Calculated properties

Formula & Method & Shortest Ir-Ir distance [Å] \\
\hline
Σ3 [1$\bar{1}$0] (55$\bar{1}$)/(117) asymmetric tilt boundary in fcc iridium & DFT (r2SCAN) & 2.60 \\